Calculated properties

| formula | symmetry | case | method | result |
|---|---|---|---|---|
| Y4In3GaSe2 | Pm, #6 | [010] axis strained uniaxially by +2.4% | DFT (PBEsol) | density of electronic states g(E) within roughly 0.2 eV on either side of the Fermi level 0.241 states/eV per atom; ΔE vs. the undeformed cell 4.168 meV/atom; applied uniaxial stress (σ > 0 for tension) 2.327 GPa |
| LaCuTe | P4/nmm, #129 | - | r²SCAN+SOC | density of electronic states g(E) within roughly 0.2 eV on either side of the Fermi level 0.141 states/eV per atom |
| Zr2RuSi2 | Immm, #71 | [001] axis strained uniaxially by -0.5% | r²SCAN+SOC | density of electronic states g(E) within roughly 0.2 eV on either side of the Fermi level 0.517 states/eV per atom; ΔE vs. the undeformed cell 0.373 meV/atom; applied uniaxial stress (σ > 0 for tension) -1.454 GPa |
| Nb2IrCo3 | R-3m | - | HSE06 hybrid DFT | density of electronic states g(E) within roughly 0.2 eV on either side of the Fermi level 0.958 states/eV per atom |